Calculated properties

Task: estimate the r²SCAN+rVV10 result for cubic LuRh in Pm-3m.
Answer: energy width of the hyperbolic regime 0.00 eV, C*ab 29, L* 77, red–green coordinate a* -5, CIELAB yellow-blue coordinate b* 29 and lowest of the three principal plasma energies 5.05 eV

Task: estimate the r²SCAN+rVV10 result for Ca2InN in Cmcm.
Answer: energy width of the hyperbolic regime 1.19 eV, C*ab 4, L* 72, red–green coordinate a* 3, CIELAB yellow-blue coordinate b* 3 and lowest of the three principal plasma energies 0.55 eV

Task: estimate the r²SCAN+rVV10 result for Td-tungsten(IV) telluride.
Answer: energy width of the hyperbolic regime 0.00 eV, C*ab 4, L* 68, red–green coordinate a* 1, CIELAB yellow-blue coordinate b* -4 and total solar absorptance of a smooth, flat surface 61 %

Task: estimate the r²SCAN+rVV10 result for tetragonal NaSrSn2P2 in P4mm.
Answer: energy width of the hyperbolic regime 0.29 eV, C*ab 5, L* 69, red–green coordinate a* -2, CIELAB yellow-blue coordinate b* 4 and lowest of the three principal plasma energies 1.67 eV